crystal & symmetry & theory & result \\
\hline
RbKSc$_{2}$As$_{2}$O & I4mm & SevenNet-l3i5 (machine-learned potential) & second-order elastic constant C$_{44}$ 11.17 GPa; Voigt-Reuss-Hill Poisson ratio ν$_{VRH}$ 0.243; v$_{L}$ (polycrystal) 4.121 km/s; polycrystalline transverse sound velocity 2.399 km/s; Debye temperature from elastic wave velocities 274.1 K \\
MoFeB$_{2}$ & Pnma & SevenNet-l3i5 (machine-learned potential) & bulk elastic modulus 181 GPa \\